Computed values

With PBEsol, we obtain for AuSi₄P₂ (C2/m) a density of states within about 0.2 eV of the Fermi level of 0.286 states/eV per atom.
With vdW-DF2, we obtain for Ta2Nb2SiC2 (R3m) (+2.4% biaxial strain in the (0001) plane, other dimensions held) a density of states within about 0.2 eV of the Fermi level of 0.616 states/eV per atom.
Calculations on RaCr₂Bi₂ (I4/mmm) (+1% biaxial strain parallel to (110)) with r²SCAN yield a calculated band gap of 0.00 eV.
Calculations on NbCoSn (P6̄2m) with PET-OMat-S (machine-learned potential) yield a lowest optical phonon at the zone centre (negative if imaginary) of -93.29 cm⁻¹.
Calculations on a sheet of Hf₄ZrSe₁₀ (strained +0.75% along both in-plane axes) with HISS+SOC yield an ionization potential of 6.39 eV.
With r²SCAN, we obtain for LaCoIn4 (Cmcm) a formation energy of -0.37 eV/atom.
With PET-MAD-S 1.6 (machine-learned potential), we obtain for CoB (Pnma) (-0.75% biaxial strain in the (100) plane) an energy relative to the unstrained cell of 1.462 meV/atom and a mean in-plane stress, positive in tension of -3.984 GPa.
Calculations on Al₈As₃Sb₅ (R3m) with r²SCAN yield an electron effective mass of 0.14 m_e.
Calculations on CsRhSe₂ (R3̄m) with PBEsol (remark: without LO-TO splitting) yield a highest zone-center phonon of 231 cm-1.
Calculations on CrMoRu₆ (P6̄m2) (uniaxially strained by +3% along [112̄0]) with LDA yield a density of states within about 0.2 eV of the Fermi level of 1.047 states/eV per atom, an energy relative to the unstrained cell of 15.64 meV/atom and a uniaxial stress, positive in tension of 12.03 GPa.
Calculations on Cu₃AsS₄ (Pm) with PBEsol yield a density of states within about 0.2 eV of the Fermi level of 0.452 states/eV per atom.
Calculations on MnPdP (Pmmn) (up-up-down-down antiferromagnetic order) with MS-PBEl (remark: doubtful: it includes the strain energy of another functional's geometry) yield an energy relative to the parallel start of 133.8 meV per Mn atom.
With PBEsol, we obtain for Pb₃SeTe₂ (Cmmm) (under 4 GPa pressure) a calculated band gap of 0.00 eV.
With PET-OMat-S (machine-learned potential), we obtain for NbRu₈ (I4/mmm) a bulk modulus of 269 GPa.
With PBEsol, we obtain for Ti₅Ru₃ (P4/mmm) a formation energy of -0.59 eV/atom.
Calculations on RbAg₃I₆ (Cmmm) with PET-OMAD-S (machine-learned potential) yield a volume of 35.7 Å³/atom.